Calculated properties

ωB97M-V//ωB97X-D3(BJ) gives gaseous PbF⁻ (anion of: lead monofluoride) a 2S+1 (ground state) of 3. ωB97M-V//ωB97X-D3(BJ) predicts that gaseous Mo(CH2SiH2CH2SiH2Cl)Cl4 has a multiplicity of the electronic ground state of 2. ωB97M-V//ωB97X-D3(BJ) predicts that gaseous SnMeEt (name: ethyl(methyl)tin) has a 2S+1 (ground state) of 1. ωB97M-V//ωB97X-D3(BJ) gives gaseous HfF(NMe2)2⁺ (cation of: bis(dimethylamido)fluorohafnium) a 2S+1 (ground state) of 1. ωB97M-V//ωB97X-D3(BJ) predicts that gaseous TiCpMe (name: (cyclopentadienyl)(methyl)titanium) has a 2S+1 (ground state) of 3. ωB97M-V//ωB97X-D3(BJ) predicts that gaseous Co(OH)⁺ (cation of: hydroxocobalt) has a 2S+1 (ground state) of 4. ωB97M-V//ωB97X-D3(BJ) predicts that gaseous Ta(NtBu)(OH) (name: (tert-butylimido)(hydroxo)tantalum) (remark: spin-contaminated) has a 2S+1 (ground state) of 1. ωB97M-V//ωB97X-D3(BJ) gives gaseous SnH2Me⁻ (anion of: dihydrido(methyl)tin) a 2S+1 (ground state) of 1. ωB97M-V//ωB97X-D3(BJ) predicts that gaseous MoCpCl(CO)3⁻ (anion of: tricarbonylchloro(cyclopentadienyl)molybdenum) has a 2S+1 (ground state) of 2. ωB97M-V//ωB97X-D3(BJ) gives gaseous Pt(MeCp)Me2⁺ (cation of: dimethyl(methylcyclopentadienyl)platinum) a 2S+1 (ground state) of 1. ωB97M-V//ωB97X-D3(BJ) predicts that gaseous IrCp (name: (cyclopentadienyl)iridium) has a 2S+1 (ground state) of 3. ωB97M-V//ωB97X-D3(BJ) predicts that gaseous RhClF5 has a multiplicity of the electronic ground state of 4. ωB97M-V//ωB97X-D3(BJ) gives gaseous ZrCl2I⁺ (cation of: dichloroiodozirconium) a 2S+1 (ground state) of 1. ωB97M-V//ωB97X-D3(BJ) predicts that gaseous BiI2⁻ (anion of: bismuth diiodide) has a 2S+1 (ground state) of 3. ωB97M-V//ωB97X-D3(BJ) predicts that gaseous RuCl2(OH)⁺ (cation of: dichloro(hydroxo)ruthenium) has a 2S+1 (ground state) of 3. ωB97M-V//ωB97X-D3(BJ) gives gaseous AgS (name: silver monosulfide) a 2S+1 (ground state) of 2.